Calculated properties

compound & space group & method & energy spacing of the two uppermost valence bands [eV] \\
\hline
tetragonal thallium magnesium chloride Tl$_4$Mg$_3$Cl$_{10}$ & I4/mmm, #139 & r2SCAN+rVV10 & 0.00 \\
triclinic BaAl$_2$(P$_2$O$_7$)$_2$ & P$\bar{1}$, #2 & r2SCAN & 0.00 \\
monoclinic Rb$_4$P$_2$S$_6$ & P2$_1$/c, #14 & r2SCAN+rVV10 & 0.00 \\
monoclinic cesium lithium lead chloride CsLiPbCl$_4$ & P2$_1$/m, #11 & r2SCAN+rVV10 & 0.00 \\
monoclinic lanthanum platinum oxide La$_4$PtO$_7$ & C2/m, #12 & r2SCAN & 0.16 \\
BaAgAuF6 & C2 & r2SCAN & 1.07 \\
hexagonal ScH$_2$Cl$_3$ & P6$_3$/mmc, #194 & r2SCAN+rVV10 & 0.25 \\
ScTaRh2Bi2 & Pmn21 & r2SCAN & 0.14 \\
tetragonal lithium copper indium telluride LiCuIn$_2$Te$_4$ & I$\bar{4}$, #82 & r2SCAN+rVV10 & 0.00 \\
trigonal CsLa(SeO$_4$)$_2$ & P$\bar{3}$, #147 & r2SCAN & 0.00 \\
monoclinic zinc gallium bromide ZnGa$_2$Br$_8$ & C2/m, #12 & r2SCAN+rVV10 & 0.00 \\
Ca2PbUS6 & R3 & r2SCAN+rVV10 & 0.77 \\
monoclinic C$_{14}$H$_{10}$O$_4$ & P2/c, #13 & r2SCAN+rVV10 & 0.00 \\
CsRbCu2F8 & I-4 & r2SCAN & 0.00 \\
trigonal silver scandium hafnium sulfide Ag$_2$Sc$_2$HfS$_6$ & P$\bar{3}$1m, #162 & r2SCAN & 0.00 \\
trigonal barium calcium oxide Ba$_2$CaO$_3$ & P$\bar{3}$m1, #164 & r2SCAN & 0.06 \\
monoclinic bismuth magnesium fluoride BiMgF$_5$ & C2/c, #15 & r2SCAN & 0.24 \\
triclinic C$_4$H$_6$Cl$_4$N$_2$Te & P$\bar{1}$, #2 & r2SCAN+rVV10 & 0.01 \\
tetragonal SmZnAsO & P4/nmm, #129 & r2SCAN & 0.00 \\
tetragonal Sr$_2$AgCuSe$_2$F$_2$ & P$\bar{4}$m2, #115 & r2SCAN & 0.00 \\
trigonal Tb$_2$O$_2$S (terbium oxysulfide) & P$\bar{3}$m1, #164 & r2SCAN & 0.00 \\
orthorhombic C$_6$H$_9$NO$_3$ & Pca2$_1$, #29 & r2SCAN+rVV10 & 0.02 \\
hedyphane (Ca$_2$Pb$_3$(AsO$_4$)$_3$Cl) & - & r2SCAN & 0.00 \\
trigonal calcium scandium indium chloride CaScInCl$_6$ & P$\bar{3}$1c, #163 & r2SCAN+rVV10 & 0.39 \\
rhombohedral LiSrSeCl & R$\bar{3}$m, #166 & r2SCAN+rVV10 & 0.00 \\
orthorhombic magnesium zinc tin oxide MgZnSnO$_4$ & Imma, #74 & r2SCAN & 0.01 \\
SrSnS2 & Pmc21 & r2SCAN+rVV10 & 0.10 \\
C8H9NO5S & P-1 & r2SCAN+rVV10 & 0.02 \\
triclinic C$_{14}$H$_{19}$NO$_3$S & P$\bar{1}$, #2 & r2SCAN+rVV10 & 0.21 \\
monoclinic rubidium gold sulfide RbAuS$_3$ & C2/c, #15 & r2SCAN+rVV10 & 0.18 \\
tetragonal ordered Cs$_{0.75}$Rb$_{0.25}$F & I4/mmm, #139 & r2SCAN & 0.00 \\
orthorhombic calcium tin hydride Ca$_3$SnH$_2$ & Cmcm, #63 & r2SCAN & 0.13 \\